First-principles data

According to DFT (r2SCAN), V3Ni [Pm-3n] has a lattice constant a of 4.635 Å, a density of 7.053 g/cm³, a mean distance to the nearest neighbour of 2.386 Å and a mean distance from V to its 14 nearest neighbours of 2.694 Å. Experiment gives it a = 4.712 Å (Cr3Si type (A15)).
According to hybrid DFT (HSE06), niobium incorporated on the silicon sublattice (Nb_Si) in CdCu2S4Si [No. 31] (1 of 4 replaced) has a lattice constant a of 7.716 Å, a lattice constant b of 6.541 Å, a lattice constant c of 6.308 Å, a mean distance from the doped site to its 4 nearest neighbours of 2.336 Å and a change in volume per atom of 2.105 %.
At the DFT (r2SCAN) level, carbon incorporated on the selenium sublattice (C_Se) in Se2Zr3 [No. 139] (3.85% C-doped) shows a lattice constant a of 3.618 Å, a lattice constant c of 16.94 Å, a mean distance from the doped site to its 5 nearest neighbours of 2.325 Å and a change in volume per atom of -0.855 %.
At the DFT (r2SCAN) level, MoPdPt6 [No. 123] shows a lattice constant a of 3.928 Å and a lattice constant c of 7.867 Å.
According to DFT (r2SCAN), Sb substituting for V in alpha-V2O5 [Pmmn] (1 in 8) has a lattice constant a of 3.577 Å and a mean distance from the doped site to its 5 nearest neighbours of 1.940 Å.
At the DFT (r2SCAN) level, CaNiSrZn [No. 160] shows a lattice constant a of 4.189 Å, a lattice constant c of 22.85 Å, a density of 3.612 g/cm³, a mean distance to the nearest neighbour of 2.768 Å and a shortest distance between two atoms of 2.419 Å.
According to DFT (PBEsol), sodium incorporated on the potassium sublattice (Na_K) in KHS (potassium hydrogen sulfide) [No. 160] (1 of 12 replaced) has a lattice constant a of 4.882 Å, a lattice constant c of 9.532 Å, a mean distance from the doped site to its 3 nearest neighbours of 2.679 Å and a change in volume per atom of -2.093 %.
At the DFT (PBEsol) level, YSc2InN4 [C2/m] shows a lattice constant a of 10.85 Å, a lattice constant b of 3.277 Å, a lattice constant c of 5.621 Å, a density of 5.891 g/cm³, a mean distance to the nearest neighbour of 2.272 Å and a β of the conventional cell of 99.49 °.